* SrAgNbO4 (space group Imma): r²SCAN net moment 0.00 μB per atom
* AlBO3 (space group P-3m1): r²SCAN net moment 0.00 μB per atom
* Y3Fe4Rh2Si6 (space group I4/mmm): r²SCAN net moment 0.67 μB per atom
* Sc2SnS4 (space group Cmc2_1): r²SCAN+rVV10 net moment 0.00 μB per atom
* BeAl2Ge2As4 (space group R-3m): r²SCAN+rVV10 net moment 0.00 μB per atom
* LiTa12O12 (space group Pmm2): r²SCAN net moment 0.00 μB per atom
* Mg6Mo2O9 (space group P-31m): r²SCAN+U net moment 0.00 μB per atom
* TiW2O6 (space group P3m1): r²SCAN+U net moment 0.00 μB per atom
* VNi3P3 (space group Pnma): r²SCAN+rVV10 net moment 0.00 μB per atom
* NbFeNiAs (space group P21/m): r²SCAN+rVV10 (remark: the magnetic order is undecided) net moment 0.64 μB per atom
* Li2BeCl4 (space group I-4): r²SCAN net moment 0.00 μB per atom
* Cu5AlO3S (space group Pca2_1): r²SCAN+rVV10 net moment 0.00 μB per atom
* WMnCo2 (space group Cmcm): r²SCAN net moment 1.70 μB per atom
* Mn3GeC (space group Cmcm): r²SCAN net moment 0.00 μB per atom
* Mg2CrBi (space group Cmmm): r²SCAN+rVV10 net moment 0.00 μB per atom
* ThTe2 (space group P4/nmm): r²SCAN+rVV10 net moment 0.00 μB per atom